Computed values

Calculations on NbSeI₃ (space group P2/c) with HSE06 yield a computed band gap of 1.53 eV.